DFT results

Cu2ZnSiS4 [Pmn21], -1.2% biaxial strain in the (001) plane by DFT (PBEsol) => strain energy 2.900 meV per atom, mean in-plane stress (negative in compression) -2.091 GPa
dhcp Al [P6_3/mmc], +1% biaxial strain parallel to (0001) by PET-OMat-S (machine-learned potential) => strain energy 1.389 meV per atom, mean in-plane stress (negative in compression) 1.228 GPa
In3Se2S, sheet, +1.5% biaxial strain in its plane by r2SCAN meta-GGA => strain energy 3.508 meV per atom, mean in-plane stress (σxx + σyy)/2 (negative in compression) 1.099 N/m
Ag11CuSn4 [Pmm2], +2.4% biaxial strain parallel to (001) by DFT (PBE) (remark: doubtful) => strain energy 6.355 meV per atom
monoclinic AlNbO4, [001]–[010] shear strain: +5.4% by DFT (PBEsol) => strain energy 7.432 meV per atom, shear stress τ 3.771 GPa
TiRuIrAl [P4mm], +3% uniaxial deformation along [001] by DFT (PBEsol) (remark: doubtful) => strain energy 12.70 meV per atom
D0a TaNi3, -1.2% uniaxial deformation along [010] by PET-OMat-S (machine-learned potential) => strain energy 1.817 meV per atom, uniaxial normal stress (compression negative) -3.959 GPa
InGa2ScN4 [P-42m], +1% uniaxial strain along [100] by DFT (PBEsol) => strain energy 0.382 meV per atom, uniaxial normal stress (compression negative) 1.002 GPa
tetragonal WO3 [P4/nmm], +1.6% biaxial strain parallel to (001) by PET-MAD-S 1.6 (machine-learned potential) => strain energy 8.666 meV per atom, mean in-plane stress (negative in compression) 6.233 GPa
AuAg3In2 [P-6m2], +2.4% biaxial strain in the (0001) plane by MACE-MPA-0 (machine-learned potential) => strain energy 8.750 meV per atom, mean in-plane stress (negative in compression) 2.780 GPa
MgCo2O4 [Pmmn], -1.2% biaxial strain in the (100) plane by PET-OMAD-S (machine-learned potential) => strain energy 3.013 meV per atom, mean in-plane stress (negative in compression) -4.353 GPa
Cs2PbO3 [Cmcm], +2% biaxial strain parallel to (001) by MACE-MPA-0+D3(BJ) (machine-learned potential) => strain energy 4.322 meV per atom, mean in-plane stress (negative in compression) 1.427 GPa
ZrSeTe, sheet, -1% uniaxial strain in its plane, at right angles to a shortest lattice vector by PET-MAD-S 1.6 (machine-learned potential) => strain energy 0.764 meV per atom, σ2D (uniaxial, tensile positive) -0.567 N/m
KCuH3 [I4/mcm], under biaxial strain of +3% in the (001) plane, other dimensions fixed by DFT (PBE) => strain energy 2.652 meV per atom, mean in-plane stress (negative in compression) 1.323 GPa
Chevrel phase LuMo6S8, +2.4% biaxial strain parallel to (0001) by DFT-LDA => strain energy 9.133 meV per atom, mean in-plane stress (negative in compression) 3.601 GPa
open-framework Si (Si24) [Cmcm], under biaxial strain of -2.25% in the (001) plane, other dimensions fixed by PET-OMat-S (machine-learned potential) => strain energy 14.62 meV per atom, mean in-plane stress (negative in compression) -4.936 GPa
Sn2SiGeO8 [Pmmm], +1% uniaxial deformation along [100] by rigid-ion Morse (force field) => strain energy 1.165 meV per atom, uniaxial normal stress (compression negative) 3.565 GPa
WMoO6 [Fm-3m], +1.2% biaxial strain in the (001) plane by DFT (PBEsol) => strain energy 4.938 meV per atom, mean in-plane stress (negative in compression) 6.590 GPa
ordered Ga0.5Al1.5O3 [R3], +3% uniaxial deformation along [0001] by DFT (PBEsol) => strain energy 9.015 meV per atom, uniaxial normal stress (compression negative) 11.29 GPa
GaAl2N3 [P-3m1], +1.2% biaxial strain parallel to (10-10) by DFT-LDA => strain energy 4.613 meV per atom, mean in-plane stress (negative in compression) 7.102 GPa
Bi2SbTe3 [P3m1], +1% biaxial strain parallel to (0001) by PET-OMAD-S+D3(BJ) (machine-learned potential) => strain energy 0.637 meV per atom, mean in-plane stress (negative in compression) 0.337 GPa
zinc-blende SiGe [F-43m], -2.25% biaxial strain in the (001) plane, other dimensions held by WC => strain energy 13.58 meV per atom, mean in-plane stress (negative in compression) -4.783 GPa
HfSn3S8 [P2/m], -0.5% biaxial strain parallel to (001) by PBE+D3(BJ) => strain energy 0.571 meV per atom, mean in-plane stress (negative in compression) -0.760 GPa
HfW2TiSi4 [Pm], -0.5% biaxial strain in the (001) plane by SevenNet-0 (machine-learned potential) => strain energy 0.267 meV per atom, mean in-plane stress (negative in compression) -0.555 GPa